Computed values

PBEsol ΔSCF on r2SCAN+rVV10 geometries predicts that a surface Hf atom (bonded to 6 O, and to N of the adsorbate; 1.5 Å below the adsorbate-free surface's top heavy atom) beside the adsorbed product of the step O-W(NtBu)2(NMe2)* + H2O → O-W(NtBu)2(OH)* + HNMe2 (earlier: W(NtBu)2(NMe2)2 binds at O-H and loses NMe2 as HNMe2) on monoclinic HfO2(-111) hydroxylated to 2.3 bridged and 2.3 terminal OH groups/nm² (surface coverage 0.76 nm⁻²) (remark: its lab check passed, but had no case like this; its calibration, in a metal, may not carry over; the product may have lower forms; less sure for a transition metal in a compound) has a Hf 4f7/2 core ionization energy (relative to the vacuum level of the surface with no adsorbate, calibrated using one experimental peak) of 21.18 eV.